DFT results

Within DD-PBE0 on HSE06 geometries, a scandium-on-aluminum substitution neighboring a germanium-on-aluminum substitution (ScAl–GeAl) in 2H-aluminum nitride (charge 0, spin 1/2, about C1 symmetry, nucleus: N with 2 Al at 1.84 to 1.86 Å, 1 Ge at 1.89 Å and 1 Sc at 2.08 Å, 1.89 Å from the atom with the most spin) (remark: this charge is never the stable one; the sign means little, as η is near 1) is found to have a quadrupole coupling eQVzz/h of ¹⁴N of 1.92 MHz.